First-principles data

α-Fe2O3 (R-3c) / r²SCAN+U shifted to the HSE06 gap / refractive index at 589 nm (across c): 2.56 / refractive index at 589 nm (along c): 2.40 [experiment: refractive index 3.042 (hematite, single crystal, in the basal plane), refractive index 2.94 (hematite, at 589 nm, along c)]